Simulation summary

Crystal	Symmetry	Case	experiment	Theory	Remark	Result
(100)-oriented BaSrF₄ surface	Pmn2₁	thickness t = 4.0 Å	-	HSE06@PBE	-	computed minimum direct energy gap 8.380 eV
Mg4ZnS5	C2/m	neutral Mg vacancy (site 1 of 2), 30-atom cell, from the pure elements	-	PBE+D3(BJ)	doubtful: it includes the strain energy of another functional's geometry	E_f 5.56 eV
AgTaO3	R-3c	Mo substituting for Ta, 1 in 8	-	DFT-LDA	doubtful: it includes the strain energy of another functional's geometry	substitution energy E_sub 3.61 eV
Co	Fm-3m	(111) surface, 6.1 Å film	Co (fcc, Fm-3m): work function 5 eV	revPBE	-	work function Φ 4.88 eV
(100)-oriented MgCdZn₃Se₅ surface	Imm2	thickness t = 4.1 Å	-	GGA-PBEsol	-	E_vac − E_CBM 3.57 eV
(110)-oriented NiCuAl surface	I4mm	thickness t = 6.2 Å	-	GGA-PBEsol	-	work function Φ 4.82 eV
(11-20)-oriented Si₂CGe surface	R3m	thickness t = 7.1 Å	-	GGA-PBE	-	work function Φ 4.67 eV
SnGeP₄O₁₄	P1	Si replacing P (site 3 of 4), doped with 12.5% silicon	-	revPBE	-	total magnetic moment per cell 1 μ_B; largest local magnetic moment (spin contribution) 0.184 μ_B
WMoSSe₃	Pmn2₁	nanosheet, number of layers: 4	-	PET-OMat-S+D3(BJ) (machine-learned potential)	-	energy of cleavage 0.57 J m-2
Bi₂SSeTe	R3m	nanosheet, number of layers: 2	-	r²SCAN	doubtful	E_vac − E_CBM 5.33 eV
(110)-oriented YSc₄N₅ surface	I4/m	thickness t = 20.4 Å	-	GGA-PBEsol	-	ionization potential (IP) 3.91 eV
(100)-oriented Ni₂GeSi surface	P2₁	thickness t = 9.3 Å	-	PW91	doubtful: it includes the strain energy of another functional's geometry	surface energy γ 0.64 J m-2
(001)-oriented Te₁₁Se surface	C2	thickness t = 11.8 Å	-	DFT-LDA	doubtful: it includes the strain energy of another functional's geometry	surface energy γ 0.46 J m-2
In₈AlGaP₆As₄	P1	-	-	PET-OMAD-S (machine-learned potential)	-	speed of sound (longitudinal, polycrystalline) 4.543 km/s; polycrystalline shear wave velocity 2.453 km/s; Debye temperature from elastic constants 277.5 K
TaMoS₃Se	P3m1	Re replacing Mo, 1 of 4 replaced	-	optB88-vdW	-	DOS within ~0.4 eV of E_F 0.458 states/eV per atom
Bi₂Sb₂PO₄Cl	Cm	-	-	GGA-PBE	-	m_e* 0.45 mₑ